DFT results

With hybrid DFT (HSE06), we obtain for tetragonal Ag2MgF8 in P4/mcc, no. 124 a calculated E_g of 3.16 eV.
With r²SCAN+rVV10, we obtain for the (100) surface of Sr3Al2P4 in C2/c a surface formation energy of 0.80 J/m^2.